DFT results

r²SCAN predicts that 3C-SiC:Ga (F-43m, [Ga] = 1.8×10²¹ cm⁻³, 3.7% of Si sites) (periodic array of neutral dopants, at the undoped r2SCAN lattice, no spin-orbit coupling) (remark: not checked against measurements) has a VBM shift upon doping, with host-core alignment of 0.200 eV, a remaining spectral weight at the top of the valence band of 77 %, a percentage contribution of gallium to the valence band maximum (VBM) of 7.4 %, a conduction-band shift ΔEc relative to the undoped crystal, aligned at the host cores of 0.117 eV, a spectral weight PKm(k) of the conduction band edge state of 98 % and a gallium character of the conduction band edge of 2.4 %.
HSE06 on r2SCAN geometries gives a Zn atom (bonded to 6 O at 1.96 to 2.44 Å) in a-InGaZnO₄ cooled at a rate of 270 × 10¹² K/s (defect-free, quenched sample 7) (remark: such values missed their lab check; a learned potential made the glass) a C_Q(⁶⁷Zn) of -19.7 MHz.
HISS predicts that a Si dangling bond (backed by one Ge, one O and one Si) with P in place of the Si near the interface of HfO2/SiO2 on Si0.75Ge0.25(001) strained to Si (0.6 Å into the Si0.75Ge0.25 from interface 1, the upper (001) face of Si0.75Ge0.25 against SiO2) (remark: one site in one model; not checked against measurements) has a passivation reaction energy (negative if exothermic) exchanging atoms with black P and Si (Fermi level at mid-gap of Si0.75Ge0.25) of -0.28 eV.
HSE06 (relaxed in HSE06) gives the N dopant at the O site of amorphous In-Zn-O with cation ratio In:Zn = 1:3 (at an O site originally bonded to Zn at 1.92 Å, Zn at 2.15 Å, In at 2.17 Å, In at 2.43 Å) (remark: a learned potential made the glass; not checked against measurements, and a related check on crystals missed; one site in one model; includes a lasting rearrangement of the glass) an effective correlation energy U_eff of -0.42 eV.